First-principles data

an O vacancy near the interface of amorphous Al2O3 on β-Ga2O3(-201), 0.8 Å into the β-Ga2O3 from interface 2, at a site bonded to 3 Ga | DFT-HSE06 (remark: one site in one model; a metastable level; includes a wider rearrangement of the stack; this method missed its lab check; includes rebonding) | vertical level above valence band of β-Ga2O3 (charge +1 to +2) 1.12 eV | E_rel (q: +1 → +2, after the vertical transition) 2.56 eV | mass-weighted distortion ΔQ (+2/+1) 12.8 amu^½ Å